DFT results

| crystal | space group | system | theory | remark | magnetic moment [μB/atom] |
|---|---|---|---|---|---|
| Hf3Cu2Zn | P4/mmm, #123 | - | LDA | - | 0.00 |
| Co4AlGa2Ge | Pmmm, #47 | - | r2SCAN | - | 0.28 |
| Co4N | Pm-3m, #221 | - | r²SCAN+SOC | - | 1.34 |
| YBaCuFeO5 | P4mm, #99 | uniaxially strained by +2% along [001] | PBEsol | not the ground state | 0.49 |
| NaRuF6 | R-3, #148 | +1% (0001) biaxial strain, out-of-plane dimension fixed | MS1 | - | 0.38 |
| CoMn3Ni4 | P4/mmm | +2.4% uniaxial strain along [110] | BLYP | not the ground state | 0.98 |
| Co2Ni4AlGe5 | I4/mmm, #139 | - | optB88-vdW | - | 0.08 |
| TiCo5 | P-62m, #189 | - | r2SCAN | doubtful | 1.03 |